First-principles data

Compound  Space group  Functional  DOS within ~0.2 eV of E_F [states/eV per atom]  Near-E_F spin polarization [%]  Maximum local spin moment [μ_B]
tetragonal Fe7Sn  I4/mmm  DFT (PBEsol)  0.845  -10.84  2.442